DFT results

| crystal | space group | method | result |
|---|---|---|---|
| orthorhombic Fe₄ZnB₄ | Immm | r2SCAN | average volume per atom 9 Å^3/atom |
| monoclinic Na<sub>5</sub>AuSe<sub>12</sub> | P2<sub>1</sub>, #4 | r2SCAN+rVV10 | magnetic moment per atom 0.0 μB per atom |
| monoclinic Sr<sub>3</sub>As<sub>8</sub>P<sub>6</sub> | P2<sub>1</sub>/c, #14 | r2SCAN, of the electrons alone, at long wavelengths | double refraction 0.228; refr. index 3.060 |
| orthorhombic CuMg<sub>2</sub>I<sub>5</sub> | Cmcm, #63 | r2SCAN+rVV10 | ΔE<sub>f</sub> -0.9 eV/atom |
| RbIr2P2 | I4/mmm | r2SCAN | magnetic moment per atom 0.0 μB per atom |
| rhombohedral ZrBH | R-3m, #166 | PBE | magnetic moment per atom 0.0 μB per atom |
| tetragonal K<sub>4</sub>PdH<sub>4</sub>Te | I4/mmm, #139 | r2SCAN with spin-orbit coupling | conduction-band-edge spin splitting calculated with r²SCAN 0.000 meV; spin splitting at the top of the valence band with the r2SCAN meta-GGA 0.000 meV; r2SCAN k-linear spin-splitting coefficient at the CBM 0.00 eV Å; r2SCAN k-linear spin-splitting coefficient at the VBM 0.00 eV Å; r2SCAN VBM valley splitting 0.000 meV |
| TiNb2MoN4 | P-6m2 | r2SCAN | maximum local magnetic moment 0.29 Bohr magnetons; magnetisation μ<sub>0M</sub> 0.08 T; absolute DOS spin polarization at E<sub>F</sub> 38 %; energy of the lowest non-ferromagnetic order relative to the ferromagnetic state 0.0 meV per magnetic atom |
| tetragonal LiMnBr<sub>4</sub> | I-4, #82 | r2SCAN+U | ΔE<sub>f</sub> -1.1 eV/atom |
| tetragonal K<sub>2</sub>Sr<sub>2</sub>Sb<sub>4</sub>I<sub>3</sub> | I4/mmm, #139 | r2SCAN | width of the transparency window above the lowest plasmon 0.00 eV; hyperbolic window width ΔE 2.48 eV; chroma C* 22; L* 82; red–green coordinate a* -4; CIELAB b* 21 |
| Li4H3 | P-3m1 | rev-vdW-DF2 | magnetic moment per atom 0.0 μB per atom |
| CaMg2Au | Cmcm | r2SCAN | ΔE<sub>f</sub> -0.5 eV/atom |